PaSO (space group F-43m) was studied in PBEsol, where its formation energy per atom equals -2.15 eV atom⁻¹.